## TiB [Pnma, No. 62], oxygen-for-boron substitution, 1 in 16
DFT (LDA) results
remark: doubtful: it includes the strain energy of another functional's geometry
substitution energy: -2.00 eV

## Ba2Ga3Si [P-6m2], (11-20) surface, 4.3 Å film
DFT (PBEsol) results
surface energy: 0.79 J/m2

## TiVW [P4/nmm], (100) surface, 10.8 Å film
DFT (LDA) results
remark: doubtful: it includes the strain energy of another functional's geometry
surface energy: 2.80 J/m2

## AlCoIrV [F-43m, No. 216]
MS0 results
net magnetic moment: 0.50 μB/atom

## ZnHgCd2S4 [P-4m2, No. 115], neutral zinc vacancy, 32-atom cell, from the pure elements
DFT (PBEsol) results
formation energy: 3.90 eV

## In2HfSe3 [P21/m]
HISS+SOC results
mean electron effective mass: 0.43 m_e

## Cd3Mg2S5(100) slab [I-4m2, No. 119], 4.1 Å film
PET-OMat-S (machine-learned potential) results
surface energy: 0.36 J/m2

## Zr4NS [I41md], (100) surface, 7.9 Å film
DFT (r2SCAN) results
surface energy: 1.64 J/m2

## LaRhSi2 [P21/m]
hybrid DFT (HSE06) results
density of states within about 0.2 eV of the Fermi level: 0.479 states/eV per atom

## Zn4Cu2AuNi [R-3m, No. 166], neutral gold antisite on the nickel site, 32-atom cell
hybrid DFT (HSE06) results
density of states within about 0.4 eV of the Fermi level: 0.222 states/eV per atom

## SnPt2Y2 [P4/mbm, No. 127]
DFT (PBEsol) results
density of states within about 0.4 eV of the Fermi level: 0.506 states/eV per atom

## Mn2FeTaO6 [R3]
MS-B86bl results
largest spin moment on one atom: 4.469 μB